{"compound": "TiMoN", "space_group": "I-4m2", "system": "(100) surface, 8.4 Å film", "method": "optB88-vdW", "remark": "doubtful: it includes the strain energy of another functional's geometry", "surface energy [J/m²]": 2.0}
{"compound": "ordered SnSe₀.₅Te₀.₅(112̄0) surface", "space_group": "R3̄m", "system": "4.4 Å thick", "method": "LDA", "remark": "doubtful: it includes the strain energy of another functional's geometry", "surface energy [J/m²]": 0.3}
{"compound": "Bi₂Se₃ (dibismuth triselenide)", "space_group": "Pnma", "system": "(010) surface plane, 4.1 Å thick", "method": "LDA", "remark": "doubtful: it includes the strain energy of another functional's geometry", "surface energy [J/m²]": 0.5}
{"compound": "ordered CdSe₀.₅Te₀.₅(112̄0) surface", "space_group": "R3m", "system": "6.7 Å thick", "method": "PBE", "remark": "doubtful: it includes the strain energy of another functional's geometry", "surface energy [J/m²]": 0.2}
{"compound": "NiCu(110) surface", "space_group": "Pm3̄m", "system": "6.0 Å thick", "method": "PBE", "surface energy [J/m²]": 1.8}
{"compound": "TiSiC₂(112̄0) surface", "space_group": "P3m1", "system": "9.7 Å thick", "method": "PET-OMAD-S (machine-learned potential)", "surface energy [J/m²]": 1.9}
{"compound": "NbMo₂(101̄0) surface", "space_group": "P3̄m1", "system": "15.5 Å thick", "method": "r2SCAN", "surface energy [J/m²]": 3.1}
{"compound": "corundum-type diindium trioxide(0001) surface", "system": "12.1 Å thick", "method": "revPBE", "remark": "doubtful: it includes the strain energy of another functional's geometry", "surface energy [J/m²]": 1.0}
{"compound": "HfNbAlC", "space_group": "P-3m1", "system": "(11-20) surface, 4.8 Å film", "method": "PET-MAD-S 1.6 (machine-learned potential)", "surface energy [J/m²]": 2.5}
{"compound": "ordered Mg₀.₆Zn₀.₄O(100) surface", "space_group": "C2/m", "system": "17.3 Å thick", "method": "PBEsol", "surface energy [J/m²]": 2.7}
{"compound": "rutile-type cobaltous fluoride(001) surface", "system": "8.0 Å thick", "method": "PBE+U", "remark": "doubtful: it includes the strain energy of another functional's geometry", "surface energy [J/m²]": 1.0}
{"compound": "ordered Ta₀.₂₅Nb₀.₇₅(110) surface", "space_group": "Fm3̄m", "system": "7.0 Å thick", "method": "PET-OMat-S (machine-learned potential)", "surface energy [J/m²]": 2.1}